| Formula | Symmetry | Case | Method | Remark | Result |
|---|---|---|---|---|---|
| WReTe4 | P-1 | - | DFT-LDA | - | density of states within about 0.4 eV of the Fermi level 0.356 states/eV per atom |
| MoZn4Zr | F-43m | Nb-on-Mo substitution (Nb_Mo), sublattice concentration 1/4 | TM | - | density of states within about 0.4 eV of the Fermi level 0.737 states/eV per atom |
| Sc4Rh2CoZn | R-3m | - | MS0 | - | density of states within about 0.4 eV of the Fermi level 0.509 states/eV per atom |
| PdSiTi | P-62m | - | r²SCAN | - | density of states within about 0.4 eV of the Fermi level 0.572 states/eV per atom |
| In4Pd5Pt4 | P-1 | Zn-on-In substitution (Zn_In), sublattice concentration 1/8 | r²SCAN | - | density of states within about 0.4 eV of the Fermi level 0.385 states/eV per atom |
| Al5InP4Sb2 | P3m1 | Se-on-Sb substitution (Se_Sb) (next to 1 Al and 3 In), sublattice concentration 1/6 | r²SCAN | - | density of states within about 0.4 eV of the Fermi level 0.175 states/eV per atom |
| NiAl2O4 | Fd-3m | - | r²SCAN | doubtful: the cells may be in different spin or electronic states, so their differences needn't come from the stated change | density of states within about 0.4 eV of the Fermi level 0.430 states/eV per atom; largest spin moment on one atom 1.625 μB |
| B11 TiAu | P4/nmm | Y substituting for Ti, 1 in 16 | r²SCAN | - | density of states within about 0.4 eV of the Fermi level 0.585 states/eV per atom |
| FeMgPtRh | F-43m | Ag-on-Rh substitution (Ag_Rh), sublattice concentration 1/8 | GGA-PBEsol | - | density of states within about 0.4 eV of the Fermi level 0.861 states/eV per atom; spin polarisation near the Fermi level -70.54 %; largest spin moment on one atom 3.226 μB |
| Al3Ru2 | I4/mmm | As-on-Al substitution (As_Al) (next to 6 Al and 8 Ru), x_As = 6.67% | r²SCAN | - | density of states within about 0.4 eV of the Fermi level 0.216 states/eV per atom |
| C2N4Ta3W3 | P3m1 | neutral Ta vacancy (V_Ta) (site 1 of 3), supercell size: 48 atoms | r2SCAN+SOC | - | density of states within about 0.4 eV of the Fermi level 0.209 states/eV per atom |
| Cu6Pt | R-3m | neutral Cu vacancy (V_Cu) (site 1 of 3), supercell size: 28 atoms | SG4 | - | density of states within about 0.4 eV of the Fermi level 0.328 states/eV per atom |